First-principles data

| crystal | symmetry | theory | result |
|---|---|---|---|
| Zr6CuGa2 | No. 189 | r2SCAN meta-GGA | mean Bader basin volume (Zr) 18.7 Å³; mean Bader basin volume (Cu) 21.3 Å³; mean Bader basin volume (Ga) 24.3 Å³ |
| TiCu5Ga2 | No. 123 | r2SCAN meta-GGA | interband ε2 (3 eV) 24; interband ε2 (5 eV) 7.5 |
| MnCr2S4 (manganese thiochromite) | No. 12 | r2SCAN meta-GGA | mean Bader basin volume (Mn) 11.1 Å³; mean Bader basin volume (Cr) 9.5 Å³; mean Bader basin volume (S) 23.0 Å³ |
| CsLiPaTe4 | P21/m | r²SCAN+rVV10 | mean Bader charge (Cs) 0.76 e; mean Bader charge (Li) 0.86 e; mean Bader charge (Pa) 1.87 e; mean Bader charge (Te) -0.87 e |